Computed values

| crystal | space group | system | functional | remark | result | lab value |
|---|---|---|---|---|---|---|
| orthorhombic WMo3Te8 | Imm2 | -0.5% [100] uniaxial strain | rev-vdW-DF2 | doubtful | effective mass of electrons 0.47 m_e | - |
| hexagonal ReSSe | P63mc | - | r2SCAN | - | mean density of states in a window of roughly ±0.2 eV centred on EF 0.704 states/eV per atom | - |
| tetragonal Si3Sn | P-4m2 | biaxially strained by -0.8% in the (001) plane | MACE-MPA-0 (machine-learned potential) | - | strain energy 0.926 meV/atom; ⟨σ∥⟩ (tension positive) -0.772 GPa | - |
| cubic NbAg | Pm-3m | - | rSCAN | - | mean density of states in a window of roughly ±0.2 eV centred on EF 0.725 states/eV per atom; Fermi-surface average of vF 3.574 10⁵ m/s | - |
| tetragonal Mg2SiO4 (magnesium orthosilicate) | I4/mmm | at p = 5 GPa | PBE | - | calculated E_gap 3.77 eV | Mg2SiO4 (forsterite, Pnma) at ambient pressure: band gap = 7.8 eV |
| rhombohedral Mg2Zn3O5 | R3m | - | PBEsol | - | effective mass of electrons 0.22 m_e | - |
| orthorhombic TaWMo2 | Cmm2 | - | PBEsol | - | enthalpy of formation -0.07 eV per atom | - |
| FeNiO2 | C2/m | - | SevenNet-l3i5 (machine-learned potential) | doubtful: it relaxed to a cell whose proportions differ from the given one's by over 8% | G_VRH 46.54 GPa; Hill Young's modulus EH 130.4 GPa; Poisson's ratio (Hill) 0.401; isotropic aggregate VP 6.864 km s⁻¹; isotropic aggregate VS 2.787 km s⁻¹; elastic Debye temperature θD 433.9 K | - |
| anti-Ruddlesden-Popper Sr4Sb2O | I4/mmm | strained +2.25% in shear between [100] and [001] | PBEsol | - | lowest zone-centre optic mode frequency (negative when imaginary) -39.45 cm⁻¹ | - |
| rhombohedral Zr3Mo2N5 | R-3m | at p = 4 GPa | PBE | - | mean density of states in a window of roughly ±0.2 eV centred on EF 0.475 states/eV per atom | - |
| Sn2NBr | - | atomically thin sheet, +1.6% in-plane uniaxial strain perpendicular to the shortest lattice vector, other dimensions fixed | PBE | doubtful | effective mass of electrons 0.30 m_e | - |
| SnSe2 | - | sheet, -1.5% biaxial strain in its plane | MACE-MPA-0 (machine-learned potential) | - | lowest zone-centre optic mode frequency (negative when imaginary) 112.6 cm⁻¹ | - |